hybrid DFT (HSE06) predicts that a nearest-neighbor Ti_{Si}–H_{i} pair in 4H-CSi in No. 186 (4H polytype, charge 0, spin 1/2, on the quasi-cubic site of Si, about Cs symmetry, nucleus: H with 1 C at 1.12 Å and 1 Ti at 1.78 Å, part of the defect, 1.78 Å from the atom with the most spin) (remark: this charge is never the stable one) has a ¹H principal hyperfine coupling constant (smallest in magnitude) of -13.6 MHz, a middle principal ¹H HFC value by magnitude of -17.0 MHz and a largest-magnitude principal value of the ¹H hyperfine tensor of 30.2 MHz.